DFT results

* monoclinic Ba2Cd2P2BrCl (space group Pm, no. 6): HSE06+D3(BJ) computed bandgap 2.0 eV
* orthorhombic La2YPt4Ga3 (space group C222, no. 21), neutral Pt vacancy defect (site 3 of 3), 30-atom simulation cell: DFT (r2SCAN) DOS within ~0.4 eV of EF 0.652 states/eV per atom
* rhombohedral SrMgPd2 (space group R-3m, no. 166): hybrid DFT (HSE06) computed bandgap 0.0 eV
* vanadium oxytrifluoride, neutral O vacancy defect in a sheet, 40-atom simulation cell: HISS (remark: doubtful) E_vac − E_VBM 9.3 eV